Crystal, Symmetry, Theory, Result, experimental value
YCuSe2, P21/c, r2SCAN meta-GGA, density 6.09 g/cm³; energy above competing phases 15 meV/atom; cohesive energy 4.69 eV/atom, "YCuSe2 (trigonal, P-3): density 5.57 g/cm³ (X-ray)"
Al6C3N2, No. 166, r2SCAN meta-GGA, density 3.15 g/cm³; cohesive energy 5.58 eV/atom, density 3.04 g/cm³
LiMgAuSn, No. 216, r2SCAN meta-GGA, density 7.92 g/cm³; energy above competing phases 71 meV/atom; cohesive energy 2.91 eV/atom; states at Fermi level 0.13 per eV per atom, -
LaPt2B, No. 180, r2SCAN meta-GGA, density 12.63 g/cm³; energy above competing phases -14 meV/atom; cohesive energy 6.38 eV/atom; states at Fermi level 0.26 per eV per atom, -
InAlO3, No. 161, r2SCAN meta-GGA, density 6.20 g/cm³; energy above competing phases 60 meV/atom; cohesive energy 5.42 eV/atom, -
BaAcPd2P2, P21, r2SCAN meta-GGA, density 7.51 g/cm³; energy above competing phases 74 meV/atom; cohesive energy 4.60 eV/atom; states at Fermi level 0.58 per eV per atom, -
GdOBr, R-3m, r2SCAN+rVV10, density 6.53 g/cm³; energy above competing phases 43 meV/atom; cohesive energy 6.05 eV/atom, -
Rb3Cd2Br2F5, No. 139, GGA-PBEsol, density 4.75 g/cm³, -
PbV2O7, No. 148, r2SCAN+rVV10, density 4.12 g/cm³; cohesive energy 5.33 eV/atom, -
Tm3Cu4Ge4, No. 71, r2SCAN meta-GGA, density 9.40 g/cm³; energy above competing phases -36 meV/atom; states at Fermi level 0.19 per eV per atom, -
Si7P6S2, No. 10, r2SCAN meta-GGA, density 1.94 g/cm³; energy above competing phases 46 meV/atom; cohesive energy 4.18 eV/atom, -
LaYAl2O6, No. 26, r2SCAN meta-GGA, density 5.93 g/cm³; cohesive energy 6.83 eV/atom, -